DFT results

RPBE predicts that Fe4Co (No. 69) has a magnetic moment per atom of 2.25 μB/atom.
MACE-MPA-0 (machine-learned potential) gives SrTiO2 (R3m) a formation energy of -2.44 eV atom⁻¹.
r²SCAN gives ordered Ga0.25Al0.75N (No. 115) (-3.6% biaxial strain parallel to (110), zero out-of-plane strain) an E_strained − E_unstrained of 44.08 meV/atom and a mean in-plane stress (negative in compression) of -19.41 GPa.
HSE03 gives ordered Ge0.5Si0.5O2 (No. 65) a calculated direct gap E_g,dir of 4.678 eV.